First-principles data

r²SCAN run on freboldite (CoSe), (0001) surface, terminated by a half layer of Se over Co finished: vacuum work function = 5.26 eV
r²SCAN run on diamond cubic Si [Fd-3m, cubic], complex of a substitutional sulfur dopant and a substitutional germanium dopant finished: E_b for Ge_Si× + S_Si•• → (Ge_Si–S_Si)•• (energy cost of separating the pair) = 0.09 eV, E_b for Ge_Si× + S_Si• → (Ge_Si–S_Si)• (energy cost of separating the pair) = 0.09 eV, E_b for Ge_Si× + S_Si× → (Ge_Si–S_Si)× (energy cost of separating the pair) = 0.06 eV